First-principles data

MgLi2SiSeS3 (Cm) by PBEsol (remark: doubtful) -> reciprocal of the direction-averaged inverse hole effective mass 1.373 m_e
ZrPd2Al5, (100)-oriented film, ca. 10 Å thick, in the ordered crystal's own setting, outermost Al sites occupied by Cd by r²SCAN -> E_vac − EF 4.3 eV
MgMnZn6 (Amm2, no. 38) by PBEsol (remark: without LO-TO splitting) -> maximum zone-center phonon frequency (no LO-TO splitting) 303 cm-1
Ge5Si(010) surface (P2_1/m, no. 11), d_slab = 8.0 Å, hydrogen termination by LDA -> ionization energy 4.6 eV
Ca2IrPt3Si4 (P-4m2, no. 115), neutral interstitial N atom, supercell size: 30 atoms by PBEsol -> mean density of states in a window of roughly ±0.4 eV centred on EF 0.355 states/eV per atom
RhPt4Cu7 (P-3m1, no. 164), substitutional Au impurity at the Cu site (site 4 of 4), dopant: Au, 14.3% by LDA -> mean density of states in a window of roughly ±0.4 eV centred on EF 0.602 states/eV per atom
VTa2C2 (Immm, no. 71) by r²SCAN -> lattice parameter a 3.036 angstrom, length of lattice vector b 4.446 angstrom, lattice constant c 8.906 angstrom, theoretical density 12.07 g/cc, mean NN distance 2.106 angstrom, average distance between V and its 4 nearest neighbours 2.096 angstrom
SnS2 (tin disulfide) (R-3m, no. 166), substitutional Ir impurity at the Sn site (site 1 of 2), sublattice concentration 1/12 by rVV10 -> total magnetic moment per cell 0.994 μ_B, largest on-site spin moment 0.256 μ_B